First-principles data

rev-vdW-DF2 run on otherwise H-covered Si(110), band of the bend of GeH bonded to three Si (2 modes per cell) at the reacting site before the step Cl* + H* → HCl(g) (at two bonded surface atoms (Si-Cl and Ge-H)), 1.3 nm² cell finished: harmonic vibrational frequency (intensity-weighted average) = 560 cm-1
ωB97M-V/SMD//B3LYP-D4 run on the aqueous oxidation of the Si-H bond of SiF3-H by HO2⁻, 3 further explicit waters, etchant at 1 mol/L, multistep oxidation (remark: this method missed its lab check) finished: complexation free energy at 25 °C (reactant complex minus separated reactants) = 16.4 kJ/mol, ΔG(separated reactants → intermediate adduct) at 25 °C = -61.8 kJ/mol, ΔG of the product complex vs. separated reactants (25 °C) = -518.8 kJ/mol
PBEsol ΔSCF on r2SCAN+rVV10 geometries run on ZnO(0001) (wurtzite, hydroxylated, 5.6 bridging OH/nm²), O atom (bonded to Mo) of intact adsorbed MoO2Cl2, adsorbate coverage of 0.92 per nm² (remark: not checked against measurements; the slab has an unscreened polarization field; partly dissociated, with a bond stretched by over 18%; a bond of the surface opens; less sure, as electrons probably drifted into a level that the hole pulls down) finished: O 1s XPS chemical shift referenced to the O atom bonded to Mo in the free MoO2Cl2 molecule = -4.16 eV
RPBE-D3//r2SCAN+rVV10 run on HfCp2Cl2 adsorbed on α-cristobalite SiO2(101) with 2.4 OSiMe3 and 2.4 OH per nm², intact molecule, surface coverage 0.61 nm^-2 (remark: not checked against measurements; distant slab atoms move, so it may depend on the cell's size; one of several forms of this termination) finished: energy of adsorption, negative when adsorption is favorable = -0.51 eV